At the r2SCAN with semicore states level, an O atom (bonded to 1 In, 1 Ga and 2 Zn at 1.86 to 2.19 Å) in underdense amorphous InGaZnO4 of density 4.75 g/cm³ (defect-free, melt-quenched sample 3) (remark: such values missed their lab check; a learned potential made the glass; the sign means little, as η is near 1) shows a quadrupole coupling C_Q of ¹⁷O of 1.73 MHz.